Task: estimate the r²SCAN + SOC result for electron transport in tetragonal lanthanum silver fluoride LaAgF₄ [P4/mmm].
Answer: Seebeck coefficient (1e+18 cm⁻³ doping, 600 K) -512 μV/K, Seebeck coefficient (1e+19 cm⁻³ doping, 600 K) -316 μV/K and Seebeck coefficient (1e+20 cm⁻³ doping, 600 K) -138 μV/K

Q: What does HSE06 + SOC give for electrons in beta-As2Te3 [R-3m]?
A: The peak thermoelectric power factor per relaxation time at room temperature for a thermopower magnitude of 100 μV/K or more is 13 ×10¹⁰ W/(m K² s) and the peak thermoelectric power factor per relaxation time at 600 K for a thermopower magnitude of 100 μV/K or more is 50 ×10¹⁰ W/(m K² s).